- Ge (Fd-3m) with Zn on 1.56% of the Ge sites (6.8×10²⁰ cm⁻³), periodic array of neutral dopants, at the undoped r2SCAN lattice: DFT-r2SCAN mean linear lattice strain if the cell were freed -0.010 %, linear lattice strain per dopant density -0.15 Å³
- fluorinated monoclinic HfO2(-111), with 18.3 F per nm², Mg atom (bonded to 6 C, and to F of the surface) of intact adsorbed MgCp2, coverage 0.76 per nm²: HSE06 ΔSCF on r2SCAN+rVV10 geometries (remark: its lab check passed, but had no case like this; the surface is metastable, as it has a lower form; partly dissociated, with a bond stretched by over 18%; its calibration, in a metal, may not carry over; a bond of the surface opens) core-level Mg 2p3/2 binding energy (from the vacuum level of the adsorbate-free surface, calibrated to one measured line) 57.89 eV
- the reaction Ru(PhEt)(chd)* → Ru(chd)* + PhEt* on Ru(0001) precovered with 3.8 NH per nm², 1.59 nm² cell, PhEt: ethylbenzene, chd: 1,3-cyclohexadiene: harmonic transition-state theory on RPBE//rev-vdW-DF2 (remark: any barrier to entering the layer is left out; may be too fast, as any rise to the separated fragments isn't counted) log10 of the reaction probability per collision from the gas (300 °C, if the layer doesn't block it) -25.8
- vitreous GeSe2, reaction Ge-Se + HBr → Ge-Br + H-Se of one molecule with one Ge-Se bond, at one 2.51 Å bond picked as typical, with the attacked Ge bonded to 3 Se and 1 Ge, and the leaving Se to 3 Ge at angles of 105° and 111° to the bond: transition-state theory on r2SCAN+rVV10 (remark: not checked against measurements; a learned potential made the glass; the highest of 2 saddles; a higher saddle may lie on the way; no tunnelling or back reaction) log10 of the prefactor in s⁻¹ (including the zero-point term, 900 °C) 13.0
- Ti_1 on Re(0001): r2SCAN+rVV10 distance to the nearest Re atom (at its lowest site) 2.50 Å, height above the clean surface's outermost atom (at its lowest site) 1.93 Å, Bader charge (at its lowest site) 0.98 e, magnitude of its Hirshfeld spin moment (at its lowest site) 0.89 μB, energy in the hcp hollow less that in the fcc hollow 0.133 eV
- reaction CH3* → CH2* + H* on Al-terminated γ-TiAl(110) precovered with 10.2 CH3 per nm², 1.37 nm² surface supercell: RPBE//rev-vdW-DF2 (remark: the layer has a lower arrangement that the search missed; the surface itself rearranges; counts from the reactant's rearranged layer; the top may be too high, as its layer is in a higher form than the reactant's; may include a further rebuilding of the surface) energy of the transition state less that on the clean surface, both relative to the gas 0.30 eV
- Ta(CH3O)5(NH)* → Ta(CH3OH)(CH3O)4N* on the N-terminated ε-TaN(10-11) surface: harmonic transition-state theory on rev-vdW-DF2 (remark: this method missed its lab check on barriers) log10 of the forward rate constant in s⁻¹ (200 °C) 2.1, log10 of the forward rate constant in s⁻¹ (300 °C) 4.0, log10 of the forward rate constant in s⁻¹ (400 °C) 5.4, log10 of the backward rate constant in s⁻¹ (300 °C) 10.2
- gaseous ZrCl4(NH3), name: amminetetrachlorozirconium: binary-encounter-Bethe (BEB) theory on G0W0 levels//ωB97X-D3(BJ) (remark: not checked against measurements) total electron-impact ionization cross section at 12 eV 0.227 Å², total electron-impact ionization cross section at 15 eV 3.22 Å², total electron-impact ionization cross section at 20 eV 8.39 Å², total electron-impact ionization cross section at 30 eV 15.1 Å², total electron-impact ionization cross section at 50 eV 20.3 Å², total electron-impact ionization cross section at 70 eV 21.2 Å²